Calculated properties

orthorhombic LaY2Pt (space group Cmcm); r2SCAN meta-GGA; theoretical band gap in the presence of spin-orbit coupling 0.00 eV
orthorhombic Ba2Sn2Bi (space group Cmmm); r2SCAN+rVV10; theoretical band gap in the presence of spin-orbit coupling 0.00 eV